* SrPbTi2O6 in P4/mmm, tetragonal, at a pressure of 9 GPa: r²SCAN a-axis lattice constant 3.864 angstrom, lattice parameter c 7.735 angstrom, ρ 6.994 g/cm³, average nearest-neighbor distance 2.088 angstrom, shortest O–X distance (X in the first shell) 1.920 angstrom, longest O bond length in the first coordination shell 1.947 angstrom
* In2Ga2SSe3 in R3m, rhombohedral, biaxial ε_∥ = -0.8%, (0001) plane: PBE+D3(BJ) a-axis lattice constant 3.821 angstrom, lattice parameter c 48.74 angstrom, ρ 5.158 g/cm³, average nearest-neighbor distance 2.535 angstrom, shortest Se–X distance (X in the first shell) 2.492 angstrom, longest Se bond length in the first coordination shell 2.616 angstrom